Simulation summary

1. P4/mmm NbRu(111) on Pm-3m BaZrO3(100), fit 2: r²SCAN+rVV10 (remark: this method failed a lab check: work of separation) work of separation (WoS) 2.34 J/m2